First-principles data

[PBE] Mn₂HgCd (Fm3̄m): net spin moment = 0.0 Bohr magnetons per atom